Calculated properties

Task: estimate the r²SCAN+rVV10 on r²SCAN geometries result for an interstitial copper impurity in amorphous hydrogenated silicon-rich nitride (SiN:H, 13% H) (charge +1, mean over cells) (remark: not checked against measurements; the glass is a bond-switching model; a lower path may be missing).
Answer: barrier to migrate 10 Å from its lowest site 1.56 eV

Task: estimate the PBEsol on r²SCAN geometries result for amorphous Y2O3 with one added Ru atom (charge +2, mean over cells) (remark: not checked against measurements; a learned potential made the glass; may be too low, as a lower state was found; a lower path may be missing).
Answer: barrier to migrate 10 Å from its lowest site 3.28 eV

Task: estimate the HSE06 on r²SCAN geometries result for amorphous MgSiO3 with one added Ni atom (charge +1, mean over cells) (remark: not checked against measurements; a learned potential made the glass).
Answer: barrier to migrate 10 Å from its lowest site 1.84 eV

Q: What does PBEsol on r²SCAN geometries give for a single Cs impurity in porous organosilicate glass (SiCOH) with methyl groups numbering two-thirds of the Si atoms (charge +1, mean over cells) (remark: not checked against measurements; the glass is a bond-switching model; a saddle is unconfirmed)?
A: The barrier to migrate 10 Å from its lowest site is 0.54 eV.

Q: What does HSE06 on r²SCAN geometries give for amorphous HfSiO4 with one added Ni atom (charge +1, mean over cells) (remark: not checked against measurements; a learned potential made the glass)?
A: The barrier to migrate 10 Å from its lowest site is 0.94 eV.

Q: What does HSE06 on r²SCAN geometries give for amorphous Zn2SiO4 with one added Ru atom (charge +2, mean over cells) (remark: not checked against measurements; a learned potential made the glass; a lower path may be missing)?
A: The barrier to migrate 10 Å from its lowest site is 2.77 eV.

Q: What does PBEsol on r²SCAN geometries give for an interstitial Sb in phosphosilicate glass, one P to every eight Si (charge 0, mean over cells) (remark: not checked against measurements; the glass is a bond-switching model; a lower path may be missing)?
A: The barrier to migrate 10 Å from its lowest site is 1.80 eV.

Q: What does HSE06 on r²SCAN geometries give for amorphous Al3O3N with one added Co atom (charge +1, mean over cells) (remark: not checked against measurements; a learned potential made the glass; a lower path may be missing)?
A: The barrier to migrate 10 Å from its lowest site is 2.24 eV.

Q: What does DFT-r2SCAN give for amorphous Ga2O3 with one added Ag atom (charge +1, mean over cells) (remark: not checked against measurements; a learned potential made the glass; a lower path may be missing)?
A: The barrier to migrate 10 Å from its lowest site is 2.71 eV.

Task: estimate the r²SCAN+rVV10 on r²SCAN geometries result for an interstitial Sn atom in hydrogenated amorphous carbon (a-C:H) containing 36 at.% H (charge 0, mean over cells) (remark: not checked against measurements; the glass is a bond-switching model; a lower path may be missing).
Answer: barrier to migrate 10 Å from its lowest site 2.76 eV

Task: estimate the DD-PBE0 on r²SCAN geometries result for amorphous Nb2O5 with one added Rh atom (charge +3, mean over cells) (remark: not checked against measurements; a learned potential made the glass).
Answer: barrier to migrate 10 Å from its lowest site 2.73 eV

Q: What does DFT-r2SCAN give for amorphous MgSiO3 with one added Mo atom (charge +1, mean over cells) (remark: not checked against measurements; a learned potential made the glass; an electronic state is unsure)?
A: The barrier to migrate 10 Å from its lowest site is 2.84 eV.